- a-InZnO (In:Zn = 2:1), O atom (bonded to 4 In; 2.43 Å from the defect) at interstitial H (charge -1; as a hydroxyl; nearest metals Zn at 2.5 Å, In at 2.6 Å, In at 2.6 Å, Zn at 2.7 Å and In at 2.9 Å): r²SCAN (remark: not checked against measurements; a learned potential made the glass; it may ionize in a larger cell; metals trap two of the electrons, and in HSE06 such forms are almost never as stable as charge +1; includes a lasting rearrangement of the glass; without the cell's charged background, about 0.2 eV higher per unit of positive charge; with the core hole its sign may differ) initial-state ΔBE(O 1s) vs. the O mean in the defect-free film -0.41 eV, initial-state O 1s core-level binding energy shift relative to the same atom in the defect-free structure 0.09 eV
- amorphous Ga-Zn oxide (Ga:Zn = 2:1), O atom (bonded to 1 Ga and 2 Zn; 2.39 Å from the defect) at an O vacancy holding one H (charge -1; as H on metal; the missing O was bonded to 2 Ga and 2 Zn; nearest metals Ga at 1.6 Å, Ga at 2.1 Å, Zn at 2.4 Å, Zn at 3.3 Å and Zn at 3.4 Å): r²SCAN (remark: not checked against measurements; a learned potential made the glass; metals trap two of the electrons; includes a lasting rearrangement of the glass; without the cell's charged background, about 0.2 eV higher per unit of positive charge; with the core hole its sign may differ) initial-state ΔBE(O 1s) vs. the O mean in the defect-free film -0.14 eV, initial-state O 1s core-level binding energy shift relative to the same atom in the defect-free structure 0.45 eV
- amorphous In-Ga oxide (In:Ga = 1:5), O atom (bonded to 1 In and 2 Ga; 3.69 Å from the defect) at interstitial H (charge -1; as a hydroxyl; nearest metals Ga at 2.3 Å, Ga at 2.8 Å, Ga at 2.8 Å, Ga at 2.8 Å and Ga at 3.2 Å): r²SCAN (remark: not checked against measurements; a learned potential made the glass; the structure isn't a minimum in HSE06; metals trap two of the electrons, and in HSE06 such forms are almost never as stable as charge +1; without the cell's charged background, about 0.2 eV higher per unit of positive charge; with the core hole its sign may differ) initial-state ΔBE(O 1s) vs. the O mean in the defect-free film -0.54 eV, initial-state O 1s core-level binding energy shift relative to the same atom in the defect-free structure -0.09 eV
- a-Ga2O3, O atom (of a hydroxyl; neighbours Ga at 1.88 Å (which has 4 O), Ga at 1.92 Å (4 O); H at 0.976 Å; 0.98 Å from the defect) at an O vacancy holding two H (charge +2; as one H on metal and a hydroxyl; the missing O was bonded to 3 Ga; nearest metals Ga at 1.8 Å, Ga at 1.9 Å, Ga at 2.3 Å, Ga at 3.0 Å and Ga at 3.7 Å): r²SCAN (remark: not checked against measurements; a learned potential made the glass; without the cell's charged background, about 0.2 eV higher per unit of positive charge; with the core hole its sign may differ) initial-state ΔBE(O 1s) vs. the O mean in the defect-free film 1.35 eV, initial-state O 1s core-level binding energy shift relative to the same atom in the defect-free structure 2.10 eV
- amorphous In-Ga-Zn oxide (In:Ga:Zn = 10:1:1), O atom (neighbours In at 2.08 Å (which has 5 O), In at 2.18 Å (5 O), In at 2.27 Å (4 O), In at 2.35 Å (5 O); 2.91 Å from the defect) at an O vacancy holding two H (charge 0; as two H on metals; the missing O was bonded to 2 In and 1 Ga; nearest metals In at 1.8 Å, In at 2.1 Å, Ga at 2.9 Å, In at 3.2 Å and In at 3.5 Å): r²SCAN (remark: not checked against measurements; a learned potential made the glass; with the core hole its sign may differ) initial-state ΔBE(O 1s) vs. the O mean in the defect-free film 0.11 eV, initial-state O 1s core-level binding energy shift relative to the same atom in the defect-free structure 0.27 eV
- amorphous In-Ga-Zn oxide (In:Ga:Zn = 2:3:1), O atom (bonded to 2 In, 1 Ga and 1 Zn; 3.64 Å from the defect) at interstitial H (charge -1; as a hydroxyl; nearest metals Zn at 2.4 Å, In at 2.5 Å, In at 2.5 Å, Ga at 2.7 Å and Ga at 2.7 Å): r²SCAN (remark: not checked against measurements; a learned potential made the glass; metals trap two of the electrons, and in HSE06 such forms are almost never as stable as charge +1; without the cell's charged background, about 0.2 eV higher per unit of positive charge; with the core hole its sign may differ) initial-state ΔBE(O 1s) vs. the O mean in the defect-free film 0.59 eV, initial-state O 1s core-level binding energy shift relative to the same atom in the defect-free structure -0.23 eV
- amorphous In-Zn oxide (In:Zn = 5:1), O atom (bonded to 3 In and 1 Zn; 2.72 Å from the defect) at an O vacancy holding two H (charge 0; as two H on metals; the missing O was bonded to 2 In and 1 Zn; nearest metals Zn at 2.0 Å, In at 2.2 Å, In at 2.5 Å, Zn at 2.7 Å and In at 3.5 Å): r²SCAN (remark: not checked against measurements; a learned potential made the glass; includes a lasting rearrangement of the glass; with the core hole its sign may differ) initial-state ΔBE(O 1s) vs. the O mean in the defect-free film 0.03 eV, initial-state O 1s core-level binding energy shift relative to the same atom in the defect-free structure 0.00 eV
- a-GaZnO (Ga:Zn = 5:1), O atom (bonded to 3 Ga; 3.89 Å from the defect) at interstitial H (charge -1; as a hydroxyl; nearest metals Ga at 2.4 Å, Ga at 2.6 Å, Ga at 2.7 Å, Zn at 3.0 Å and Ga at 3.2 Å): r²SCAN (remark: not checked against measurements; a learned potential made the glass; metals trap two of the electrons; without the cell's charged background, about 0.2 eV higher per unit of positive charge; with the core hole its sign may differ) initial-state ΔBE(O 1s) vs. the O mean in the defect-free film 0.37 eV, initial-state O 1s core-level binding energy shift relative to the same atom in the defect-free structure -0.18 eV
- amorphous In-Zn oxide (In:Zn = 1:2), O atom (bonded to 2 In and 2 Zn; 2.93 Å from the defect) at an O vacancy (charge 0; the missing O was bonded to 1 In and 3 Zn; nearest metals Zn at 1.7 Å, In at 2.4 Å, Zn at 2.4 Å, Zn at 2.7 Å and Zn at 3.0 Å): r²SCAN (remark: not checked against measurements; a learned potential made the glass; with the core hole its sign may differ) initial-state ΔBE(O 1s) vs. the O mean in the defect-free film 0.45 eV, initial-state O 1s core-level binding energy shift relative to the same atom in the defect-free structure 0.17 eV
- a-InGaO (In:Ga = 1:2), O atom (bonded to 1 In and 3 Ga; 3.62 Å from the defect) at an O vacancy holding one H (charge -1; as H on metal; the missing O was bonded to 2 Ga; nearest metals Ga at 1.4 Å, Ga at 1.7 Å, Ga at 2.6 Å, In at 2.9 Å and In at 3.5 Å): r²SCAN (remark: not checked against measurements; a learned potential made the glass; metals trap two of the electrons, and in HSE06 such forms are almost never as stable as charge +1; without the cell's charged background, about 0.2 eV higher per unit of positive charge; with the core hole its sign may differ) initial-state ΔBE(O 1s) vs. the O mean in the defect-free film 0.55 eV, initial-state O 1s core-level binding energy shift relative to the same atom in the defect-free structure -0.16 eV
- amorphous In-Ga oxide (In:Ga = 2:1), O atom (bonded to 1 In and 2 Ga; 3.86 Å from the defect) at interstitial H (charge -1; as H on metal; nearest metals In at 1.8 Å, In at 1.8 Å, Ga at 3.0 Å, Ga at 3.1 Å and In at 3.3 Å): r²SCAN (remark: not checked against measurements; a learned potential made the glass; usually not the lowest form at this charge; without the cell's charged background, about 0.2 eV higher per unit of positive charge; with the core hole its sign may differ) initial-state ΔBE(O 1s) vs. the O mean in the defect-free film -0.05 eV, initial-state O 1s core-level binding energy shift relative to the same atom in the defect-free structure 0.08 eV
- amorphous Ga-Zn oxide (Ga:Zn = 1:5), O atom (bonded to 4 Zn; 2.70 Å from the defect) at an O vacancy holding one H (charge -1; as H on metal; the missing O was bonded to 1 Ga and 2 Zn; nearest metals Ga at 1.5 Å, Zn at 1.5 Å, Zn at 1.9 Å, Zn at 3.1 Å and Zn at 3.2 Å): r²SCAN (remark: not checked against measurements; a learned potential made the glass; it may ionize in a larger cell; metals trap two of the electrons, and in HSE06 such forms are almost never as stable as charge +1; without the cell's charged background, about 0.2 eV higher per unit of positive charge; with the core hole its sign may differ) initial-state ΔBE(O 1s) vs. the O mean in the defect-free film -0.25 eV, initial-state O 1s core-level binding energy shift relative to the same atom in the defect-free structure -0.20 eV
- a-GaZnO (Ga:Zn = 1:2), O atom (bonded to 2 Ga and 2 Zn; to 1 Ga and 3 Zn without the defect; 3.72 Å from the defect) at an O vacancy (charge +2; the missing O was bonded to 1 Ga and 3 Zn; nearest metals Zn at 2.1 Å, Zn at 2.3 Å, Zn at 2.5 Å, Ga at 3.1 Å and Zn at 3.3 Å): r²SCAN (remark: not checked against measurements; a learned potential made the glass; includes a lasting rearrangement of the glass; without the cell's charged background, about 0.2 eV higher per unit of positive charge; with the core hole its sign may differ) initial-state ΔBE(O 1s) vs. the O mean in the defect-free film 0.06 eV, initial-state O 1s core-level binding energy shift relative to the same atom in the defect-free structure 0.02 eV
- In-Ga-Zn oxide (amorphous, 1:4:1 metal atomic ratio), O atom (bonded to 1 In, 1 Ga and 1 Zn; 3.88 Å from the defect) at an O vacancy holding one H (charge +1; as H on metal; the missing O was bonded to 2 Ga and 1 Zn; nearest metals Ga at 1.9 Å, Ga at 1.9 Å, Zn at 2.3 Å, Zn at 3.6 Å and Zn at 3.7 Å): r²SCAN (remark: not checked against measurements; a learned potential made the glass; without the cell's charged background, about 0.2 eV higher per unit of positive charge; with the core hole its sign may differ) initial-state ΔBE(O 1s) vs. the O mean in the defect-free film -0.85 eV, initial-state O 1s core-level binding energy shift relative to the same atom in the defect-free structure -0.07 eV
- amorphous In-Ga-Zn oxide (In:Ga:Zn = 2:1:3), O atom (bonded to 2 In and 2 Zn; 3.54 Å from the defect) at interstitial H (charge +1; as a hydroxyl; nearest metals In at 2.4 Å, Zn at 2.4 Å, Zn at 2.5 Å, Zn at 2.6 Å and Zn at 2.7 Å): r²SCAN (remark: not checked against measurements; a learned potential made the glass; without the cell's charged background, about 0.2 eV higher per unit of positive charge; with the core hole its sign may differ) initial-state ΔBE(O 1s) vs. the O mean in the defect-free film -0.07 eV, initial-state O 1s core-level binding energy shift relative to the same atom in the defect-free structure -0.05 eV
- a-InZnO (In:Zn = 1:3), O atom (bonded to 1 In and 3 Zn; 2.91 Å from the defect) (the higher in shift of 2 such) at an O vacancy holding two H (charge 0; as two H on metals; the missing O was bonded to 4 Zn; nearest metals Zn at 1.7 Å, Zn at 2.0 Å, Zn at 2.5 Å, Zn at 3.1 Å and Zn at 3.4 Å): r²SCAN (remark: not checked against measurements; a learned potential made the glass; includes a lasting rearrangement of the glass; with the core hole its sign may differ) initial-state ΔBE(O 1s) vs. the O mean in the defect-free film 0.44 eV, initial-state O 1s core-level binding energy shift relative to the same atom in the defect-free structure 0.22 eV
- In-Ga-Zn oxide (amorphous, 1:3:2 metal atomic ratio), O atom (bonded to 1 In and 3 Zn; to 1 In and 2 Zn without the defect; 3.81 Å from the defect) at interstitial H (charge -1; as a hydroxyl; nearest metals Zn at 2.4 Å, Zn at 2.4 Å, Zn at 2.4 Å, Ga at 2.6 Å and In at 2.7 Å): r²SCAN (remark: not checked against measurements; a learned potential made the glass; metals trap two of the electrons, and in HSE06 such forms are almost never as stable as charge +1; includes a lasting rearrangement of the glass; without the cell's charged background, about 0.2 eV higher per unit of positive charge; with the core hole its sign may differ) initial-state ΔBE(O 1s) vs. the O mean in the defect-free film -0.46 eV, initial-state O 1s core-level binding energy shift relative to the same atom in the defect-free structure 0.24 eV
- amorphous In-Ga-Zn oxide (In:Ga:Zn = 1:2:1), O atom (bonded to 2 In, 1 Ga and 1 Zn; 3.18 Å from the defect) at interstitial H (charge +1; as a hydroxyl; nearest metals Ga at 2.5 Å, In at 2.7 Å, In at 3.0 Å, Zn at 3.0 Å and Ga at 3.1 Å): r²SCAN (remark: not checked against measurements; a learned potential made the glass; without the cell's charged background, about 0.2 eV higher per unit of positive charge; with the core hole its sign may differ) initial-state ΔBE(O 1s) vs. the O mean in the defect-free film 0.21 eV, initial-state O 1s core-level binding energy shift relative to the same atom in the defect-free structure 0.40 eV
- In-Ga-Zn oxide (amorphous, 3:2:1 metal atomic ratio), O atom (bonded to 2 In, 1 Ga and 1 Zn; 2.58 Å from the defect) at an O vacancy holding one H (charge -1; as H on metal; the missing O was bonded to 1 In, 2 Ga and 1 Zn; nearest metals Ga at 1.8 Å, In at 1.9 Å, Ga at 2.3 Å, Zn at 2.3 Å and Ga at 3.5 Å): r²SCAN (remark: not checked against measurements; a learned potential made the glass; metals trap two of the electrons, and in HSE06 such forms are almost never as stable as charge +1; without the cell's charged background, about 0.2 eV higher per unit of positive charge; with the core hole its sign may differ) initial-state ΔBE(O 1s) vs. the O mean in the defect-free film 0.14 eV, initial-state O 1s core-level binding energy shift relative to the same atom in the defect-free structure -0.09 eV
- In-Ga-Zn oxide (amorphous, 3:1:1 metal atomic ratio), O atom (bonded to 1 In and 1 Ga; 2.86 Å from the defect) at an O vacancy (charge +2; the missing O was bonded to 4 In; nearest metals In at 2.2 Å, In at 2.5 Å, In at 2.6 Å, In at 2.7 Å and In at 3.1 Å): r²SCAN (remark: not checked against measurements; a learned potential made the glass; without the cell's charged background, about 0.2 eV higher per unit of positive charge; with the core hole its sign may differ) initial-state ΔBE(O 1s) vs. the O mean in the defect-free film -0.50 eV, initial-state O 1s core-level binding energy shift relative to the same atom in the defect-free structure 0.27 eV
- amorphous In-Ga-Zn oxide (In:Ga:Zn = 2:1:1), O atom (bonded to 1 In, 1 Ga and 1 Zn; to 1 In, 2 Ga and 1 Zn without the defect; 2.32 Å from the defect) at an O vacancy with one H 2.2 Å away (charge -1; as H on metal; the missing O was bonded to 1 In and 2 Ga; the metals nearest to the vacant site are Ga at 1.0 Å, Ga at 1.8 Å, In at 2.7 Å, In at 3.0 Å and Zn at 3.4 Å): r²SCAN (remark: not checked against measurements; a learned potential made the glass; metals trap two of the electrons, and in HSE06 such forms are almost never as stable as charge +1; without the cell's charged background, about 0.2 eV higher per unit of positive charge; with the core hole its sign may differ) initial-state ΔBE(O 1s) vs. the O mean in the defect-free film 0.23 eV, initial-state O 1s core-level binding energy shift relative to the same atom in the defect-free structure 0.08 eV
- amorphous Ga-Zn oxide (Ga:Zn = 1:1), O atom (of a hydroxyl; neighbours Zn at 1.96 Å (which has 3 O), Zn at 2.13 Å (4 O), Zn at 2.25 Å (4 O); H at 0.984 Å; 0.98 Å from the defect) at an O vacancy holding two H (charge +2; as one H on metal and a hydroxyl; the missing O was bonded to 1 Ga and 2 Zn; nearest metals Ga at 1.7 Å, Zn at 2.1 Å, Zn at 2.1 Å, Zn at 2.9 Å and Zn at 3.8 Å): r²SCAN (remark: not checked against measurements; a learned potential made the glass; without the cell's charged background, about 0.2 eV higher per unit of positive charge; with the core hole its sign may differ) initial-state ΔBE(O 1s) vs. the O mean in the defect-free film 1.31 eV, initial-state O 1s core-level binding energy shift relative to the same atom in the defect-free structure 2.11 eV
- amorphous InGaZnO4, O atom (bonded to 2 In and 1 Ga; to 2 In and 2 Ga without the defect; 3.11 Å from the defect) at an O vacancy holding one H (charge -1; as H on metal; the missing O was bonded to 1 Ga and 3 Zn; nearest metals Zn at 1.6 Å, Zn at 1.8 Å, Ga at 1.9 Å, Zn at 2.0 Å and In at 3.4 Å): r²SCAN (remark: not checked against measurements; a learned potential made the glass; metals trap two of the electrons, and in HSE06 such forms are almost never as stable as charge +1; without the cell's charged background, about 0.2 eV higher per unit of positive charge; with the core hole its sign may differ) initial-state ΔBE(O 1s) vs. the O mean in the defect-free film -0.39 eV, initial-state O 1s core-level binding energy shift relative to the same atom in the defect-free structure -0.30 eV
- a-InGaO (In:Ga = 1:1), O atom (bonded to 2 In and 1 Ga; 3.78 Å from the defect) at an O vacancy (charge +2; the missing O was bonded to 3 In and 1 Ga; nearest metals In at 2.3 Å, Ga at 2.4 Å, In at 2.6 Å, In at 2.8 Å and In at 3.8 Å): r²SCAN (remark: not checked against measurements; a learned potential made the glass; without the cell's charged background, about 0.2 eV higher per unit of positive charge; with the core hole its sign may differ) initial-state ΔBE(O 1s) vs. the O mean in the defect-free film 0.24 eV, initial-state O 1s core-level binding energy shift relative to the same atom in the defect-free structure 0.14 eV